Q: What does HSE06 give for Ni₃Cu (space group I4/mmm, #139)?
A: The near-Fermi-level density of states (DOS, window half-width ≈ 0.2 eV) is 0.394 states/eV per atom, the degree of spin polarisation around EF is -43.35 % and the maximum atom-resolved spin moment is 0.929 Bohr magnetons.